First-principles data

r2SCAN predicts that the (11-20) surface of Ag3Al [R-3m] (7.2 Å film) has a work function of 4.26 eV.

r2SCAN+SOC gives a (11-20)-oriented surface of GaZnAg2Sc4 [R-3m] (11.8 Å film) a work function of 3.85 eV.

LDA+U gives a (100)-oriented surface of Ni2Nd2Mg [P4/mbm] (3.7 Å film) a work function of 2.73 eV.

r2SCAN gives a (001)-oriented surface of VTi2Si6 [C222] (12.9 Å film) a work function of 3.64 eV.

MS0 predicts that a (100)-oriented surface of Cu5Co2 [Immm] (4.9 Å film) has a work function of 4.30 eV.

r2SCAN+rVV10 predicts that a (101)-oriented surface of Sc5Si3 [I4/mcm] (4.8 Å film) has a work function of 3.42 eV.

r2SCAN+rVV10 gives a (11-20)-oriented surface of AuScSi [P-6m2] (8.4 Å film) a work function of 4.36 eV.

PBEsol gives a (11-20)-oriented surface of CuNiCo2 [P3m1] (6.2 Å film) a work function of 4.59 eV.

r2SCAN gives a (110)-oriented surface of Pd3RhSc4 [P4/mmm] (11.3 Å film) a work function of 3.74 eV.

r2SCAN+SOC predicts that a (001)-oriented surface of MoWNb [C2/m] (9.0 Å film) has a work function of 3.10 eV.

HSE12s predicts that a (110)-oriented surface of VZr3HfN5 [I4mm] (6.7 Å film) (remark: not the ground state; doubtful: this k-mesh is coarse for a metal) has a work function of 2.09 eV.

r2SCAN+SOC predicts that a (11-20)-oriented surface of TiTa3C4 [R-3m] (4.7 Å film) has a work function of 4.08 eV.